Simulation summary

β-Si$_3$N$_4$(0001) with 6.0 NH$_2$/nm² and 6.0 NH/nm², band of the rock of CH2 bonded to C and N (mixed with the rock of CH3 bonded to C; the lower in wavenumber of 2 such; one mode per cell) at the reacting site after the step N-Hf(NH2)(NEtMe)2* + NH3 → N-Hf(NH2)2(NEtMe)* + HNEtMe (earlier: Hf(NEtMe)4 binds at N-H and loses NEtMe as HNEtMe, then NH3 replaces the grafted group's NEtMe with NH2, releasing HNEtMe), 1.5 nm² cell by rev-vdW-DF2 (remark: not checked against measurements; the product may have lower forms) → infrared intensity per cell for polarization perpendicular to the surface 0.0 km/mol
uncovered (0001) face of ruthenium, band of the symmetric C-H stretch of CH2 bonded to C and three Ru (one mode per cell) at the reacting site before the step ZnEt* → Zn* + Et* (earlier: ZnEt2 dissociates at its bond to Et), 1.0 nm² cell by rev-vdW-DF2 (remark: not checked against measurements) → infrared intensity per cell for polarization perpendicular to the surface 2.0 km/mol
hydroxylated ($\bar{1}$11) face of monoclinic-phase HfO$_2$ with singly coordinated OH at 2.3 nm⁻² and bridging OH at 2.3 nm⁻², band of the antisymmetric Mo-O stretch of O bonded to Hf and Mo (2 modes per cell) at the reacting site before the step O-H* + O-MoO2Cl* → (O)2MoO2* + HCl (earlier: MoO2Cl2 binds at O-H and loses Cl as HCl), 1.3 nm² cell by rev-vdW-DF2 (remark: not checked against measurements; other bonds also changed, which the equation doesn't show) → infrared intensity per cell for polarization perpendicular to the surface 37 km/mol
α-cristobalite SiO$_2$(101) surface with 4.9 single silanol groups per nm², band of the O-H stretch of hydrogen-bonded OH bonded to Si (the 2nd highest in wavenumber of 4 such; one mode per cell) at the reacting site before the step Si-O-H* + HfCl4 → Si-O-HfCl3* + HCl (earlier: SiCl4 binds at O-H and loses Cl as HCl, then H2O replaces the grafted group's Cl with OH, releasing HCl (three times)), 1.6 nm² cell by r2SCAN+rVV10 (remark: not checked against measurements) → infrared intensity per cell for polarization perpendicular to the surface 86 km/mol
one-third dissociated H$_2$S monolayer on zinc-blende ZnS(110) (one molecule per surface Zn, fragments SH and H), band of the scissor of SH2 bonded to Zn (2 modes per cell) at the reacting site after the step S-H* + HfCl4 → S-HfCl3* + HCl, 1.2 nm² cell by DFT-PBEsol (remark: not checked against measurements; the product may have lower forms; rough, from few k-points) → IR band intensity per simulation cell (sum over both field directions parallel to the surface) 100 km/mol
uncovered (111) face of rhodium, band of the Al-C stretch of CH3 bonded to Al (mixed with the rock of CH3 bonded to Al; one mode per cell) at the reacting site after the step AlMe3 → AlMe2* + Me*, 1.0 nm² cell by r2SCAN+rVV10 (remark: not checked against measurements; the product may have lower forms) → infrared intensity per cell for polarization perpendicular to the surface 31 km/mol
hydroxylated α-Al2O3(0001), with 15.3 bridging OH per nm², band of the antisymmetric Al-O stretch of O bonded to two Al and Hf (mixed with the skeletal bend at Al bonded to six O; antisymmetric Al-O stretch of OH bonded to two Al; one mode per cell) at the reacting site after the step O-H* + Hf(OMe)4 → O-Hf(OMe)3* + MeOH, 1.4 nm² cell by rev-vdW-DF2 (remark: not checked against measurements; the product may have lower forms; less sure, as it couples to atoms that were held) → infrared intensity per cell for polarization perpendicular to the surface 50 km/mol
(0001)-oriented SiC (4H polytype) with one OH bonded to each uppermost silicon atom, band of the O-H stretch of hydrogen-bonded OH bonded to Si (the highest in wavenumber of 3 such; 3 modes per cell) at the reacting site after the step O-H* + HfCl4 → O-HfCl3* + HCl, 1.0 nm² cell by r2SCAN+rVV10 (remark: not checked against measurements; an idealized termination; the product may have lower forms) → infrared intensity per cell for polarization perpendicular to the surface 28 km/mol
fully passivated Ge(100)-2×1 with one SH on each dimer atom along one side of the row and one H on each along the other, band of the Ge-H stretch of GeH bonded to three Ge (4 modes per cell) at the reacting site after the step S-H* + HfCl4 → S-HfCl3* + HCl, 1.3 nm² cell by DFT-PBEsol (remark: not checked against measurements; the product may have lower forms; rough, from few k-points) → IR band intensity per simulation cell (sum over both field directions parallel to the surface) 120 km/mol
Si(100)-(2×1), with one NH2 and one H on each dimer, and every NH2 on the same side of the row, band of the rock of NH2 bonded to Si (3 modes per cell) at the reacting site before the step N-H* + SiMe3(NMe2) → N-SiMe3* + HNMe2, 1.2 nm² cell by DFT-PBEsol (remark: not checked against measurements) → infrared intensity per cell for polarization perpendicular to the surface 0.1 km/mol
(NH$_2$ + H)/AlN(10$\bar{1}$0) at full coverage (one NH$_2$ atop each surface Al, one H atop each surface N), band of the symmetric N-H stretch of hydrogen-bonded NH2 bonded to Al and Hf (one mode per cell) at the reacting site after the step N-H* + N-Hf(NH2)3* → (N)2Hf(NH2)2* + NH3 (earlier: HfCl4 binds at N-H and loses Cl as HCl, then NH3 replaces the grafted group's Cl with NH2, releasing HCl (three times)), 0.9 nm² cell by DFT-PBEsol (remark: not checked against measurements; the product may have lower forms) → infrared intensity per cell for polarization perpendicular to the surface 0.1 km/mol
a-InGaZnO$_4$ (6.9 OH/nm²), band of the Ga-O stretch of OH bonded to Ga and In (one mode per cell) at the reacting site after the step O-MoO2Cl* + H2O → O-MoO2(OH)* + HCl (earlier: MoO2Cl2 binds at O-H and loses Cl as HCl), 1.2 nm² cell by r2SCAN+rVV10 (remark: not checked against measurements; one small patch, and a learned potential made the glass; the product may have lower forms) → infrared intensity per cell for polarization perpendicular to the surface 6.6 km/mol